According to PBEsol, ordered AlAs₀.₅Sb₀.₅ [R3m] (+2% strain along the [112̄0] axis, no transverse cell relaxation) has a calculated Eg of 0.27 eV.